Relaxed structures from a DFT study of the reaction H2O(g) → OH* + H* (dissociative adsorption; OH goes to the Ga atom and H to the As atom) at two bonded surface atoms (bare Ga and bare As) on clean GaAs(110)

They can include metastable forms and reference structures, such as a clean host or a free molecule. Learned potentials proposed many of the starting structures, and made any amorphous part.

A slab (As30Ga30H14O), relaxed in r2SCAN+rVV10 with the first 24 atoms held:
75
Lattice="11.9806 0 0 0 11.2954 0 0 0 25" pbc="T T F"
H 0 0.529 6.033
H 3.994 0.529 6.033
H 7.987 0.529 6.033
H 1.997 3.73 6
H 5.99 3.73 6
H 9.984 3.73 6
H 0 6.176 6.033
H 3.994 6.176 6.033
H 7.987 6.176 6.033
H 1.997 9.378 6
H 5.99 9.378 6
H 9.984 9.378 6
As 0 1.412 7.282
As 3.994 1.412 7.282
As 7.987 1.412 7.282
Ga 1.997 2.824 7.282
Ga 5.99 2.824 7.282
Ga 9.984 2.824 7.282
As 0 7.06 7.282
As 3.994 7.06 7.282
As 7.987 7.06 7.282
Ga 1.997 8.472 7.282
Ga 5.99 8.472 7.282
Ga 9.984 8.472 7.282
Ga 0.002 5.572 9.243
Ga 3.996 5.572 9.242
Ga 7.984 5.569 9.237
Ga 0.002 11.223 9.244
Ga 3.99 11.225 9.246
Ga 7.989 11.222 9.243
As 1.996 4.158 9.295
As 5.99 4.156 9.29
As 9.984 4.161 9.294
As 1.995 9.81 9.291
As 5.99 9.814 9.289
As 9.986 9.81 9.291
As 3.989 1.312 11.275
As 7.986 1.313 11.269
As 11.977 1.309 11.274
Ga 1.994 2.735 11.265
Ga 5.985 2.728 11.252
Ga 9.982 2.736 11.26
As 0.006 6.964 11.267
As 3.994 6.97 11.262
As 7.988 6.976 11.251
Ga 2 8.393 11.261
Ga 5.987 8.396 11.256
Ga 9.991 8.386 11.256
As 5.987 4.162 13.22
As 2 4.17 13.259
As 9.979 4.172 13.258
Ga 0 5.584 13.324
Ga 4.001 5.589 13.317
Ga 7.971 5.584 13.285
As 2.007 9.83 13.258
As 5.987 9.837 13.25
As 9.974 9.805 13.26
Ga 7.99 11.248 13.342
Ga 11.978 11.228 13.339
Ga 3.998 11.273 13.368
Ga 2.018 2.343 14.839
Ga 9.992 2.332 14.823
Ga 1.984 7.995 14.815
Ga 5.954 8.006 14.804
Ga 9.993 7.971 14.828
Ga 6.019 2.507 14.988
As 7.953 6.802 15.447
As 0.012 1.153 15.485
As 4.024 1.189 15.505
As 7.995 1.154 15.476
As 0.002 6.782 15.493
As 3.98 6.799 15.479
H 6.703 4.706 16.354
O 6.194 3.905 16.599
H 6.644 3.525 17.363

A slab (As30Ga30H14O), relaxed in r2SCAN+rVV10 with the first 24 atoms held:
75
Lattice="11.9806 0 0 0 11.2954 0 0 0 25" pbc="T T F"
H 0 0.529 6.033
H 3.994 0.529 6.033
H 7.987 0.529 6.033
H 1.997 3.73 6
H 5.99 3.73 6
H 9.984 3.73 6
H 0 6.176 6.033
H 3.994 6.176 6.033
H 7.987 6.176 6.033
H 1.997 9.378 6
H 5.99 9.378 6
H 9.984 9.378 6
As 0 1.412 7.282
As 3.994 1.412 7.282
As 7.987 1.412 7.282
Ga 1.997 2.824 7.282
Ga 5.99 2.824 7.282
Ga 9.984 2.824 7.282
As 0 7.06 7.282
As 3.994 7.06 7.282
As 7.987 7.06 7.282
Ga 1.997 8.472 7.282
Ga 5.99 8.472 7.282
Ga 9.984 8.472 7.282
Ga 4.001 5.573 9.242
Ga 7.985 5.572 9.241
Ga 11.975 5.573 9.24
Ga 0 11.22 9.242
Ga 3.994 11.213 9.228
Ga 7.986 11.223 9.244
As 1.997 4.168 9.288
As 5.992 4.155 9.298
As 9.983 4.158 9.296
As 1.996 9.804 9.296
As 5.992 9.806 9.295
As 9.983 9.813 9.289
As 3.998 1.33 11.231
Ga 1.99 2.736 11.247
As 7.988 1.316 11.268
As 11.978 1.317 11.27
Ga 6.005 2.745 11.28
Ga 9.979 2.741 11.273
As 3.996 6.956 11.274
As 7.996 6.963 11.264
As 11.968 6.966 11.262
Ga 1.994 8.371 11.261
Ga 5.997 8.379 11.264
Ga 9.98 8.399 11.26
As 1.99 4.198 13.228
Ga 4 11.192 13.22
As 6.006 4.127 13.277
As 9.971 4.158 13.28
Ga 4.041 5.575 13.336
Ga 7.964 5.589 13.325
Ga 11.958 5.596 13.322
As 1.993 9.807 13.261
As 6.013 9.821 13.26
As 9.968 9.836 13.253
Ga 11.976 11.233 13.327
Ga 7.982 11.293 13.361
Ga 1.831 2.407 14.807
Ga 1.998 7.964 14.821
Ga 6.011 7.982 14.823
Ga 9.979 7.996 14.81
Ga 9.952 2.329 14.871
As 4.035 1.445 15.134
Ga 6.233 2.76 15.308
As 8 1.114 15.535
As 11.949 1.12 15.517
As 4.008 6.797 15.485
As 8 6.791 15.489
As 11.974 6.795 15.481
H 3.835 0.48 16.279
H 5.541 4.513 16.72
O 6.129 3.755 16.807

A slab (As30Ga30H14O), relaxed in r2SCAN+rVV10 with the first 24 atoms held:
75
Lattice="11.9806 0 0 0 11.2954 0 0 0 25" pbc="T T F"
H 0 0.529 6.033
H 3.994 0.529 6.033
H 7.987 0.529 6.033
H 1.997 3.73 6
H 5.99 3.73 6
H 9.984 3.73 6
H 0 6.176 6.033
H 3.994 6.176 6.033
H 7.987 6.176 6.033
H 1.997 9.378 6
H 5.99 9.378 6
H 9.984 9.378 6
As 0 1.412 7.282
As 3.994 1.412 7.282
As 7.987 1.412 7.282
Ga 1.997 2.824 7.282
Ga 5.99 2.824 7.282
Ga 9.984 2.824 7.282
As 0 7.06 7.282
As 3.994 7.06 7.282
As 7.987 7.06 7.282
Ga 1.997 8.472 7.282
Ga 5.99 8.472 7.282
Ga 9.984 8.472 7.282
Ga 4.001 5.574 9.245
Ga 7.985 5.571 9.239
Ga 11.977 5.573 9.24
Ga 0 11.22 9.243
Ga 3.993 11.214 9.229
Ga 7.986 11.222 9.243
As 1.997 4.167 9.289
As 5.991 4.156 9.297
As 9.983 4.159 9.295
As 1.996 9.804 9.296
As 5.991 9.806 9.295
As 9.983 9.812 9.289
As 3.998 1.332 11.232
As 7.987 1.316 11.266
As 11.976 1.317 11.27
Ga 1.989 2.737 11.25
Ga 6.005 2.746 11.279
Ga 9.978 2.742 11.27
As 3.996 6.953 11.28
As 7.995 6.965 11.259
As 11.972 6.966 11.261
Ga 1.997 8.373 11.262
Ga 5.994 8.378 11.263
Ga 9.983 8.396 11.259
As 1.993 4.198 13.231
Ga 4.004 11.195 13.221
As 6.005 4.124 13.277
As 9.972 4.158 13.277
Ga 7.962 5.584 13.31
Ga 11.959 5.596 13.321
As 1.991 9.816 13.258
As 6.013 9.821 13.258
As 9.966 9.828 13.255
Ga 11.973 11.234 13.327
Ga 4.042 5.576 13.351
Ga 7.984 11.291 13.357
Ga 1.835 2.416 14.82
Ga 2.003 7.973 14.815
Ga 5.98 7.983 14.821
Ga 9.983 7.99 14.816
Ga 9.954 2.325 14.863
As 4.036 1.441 15.145
Ga 6.21 2.755 15.311
As 8 1.114 15.527
As 11.951 1.12 15.517
As 3.992 6.791 15.503
As 7.982 6.799 15.469
As 11.978 6.796 15.48
H 3.842 0.472 16.287
O 5.941 3.752 16.791
H 6.44 4.576 16.781
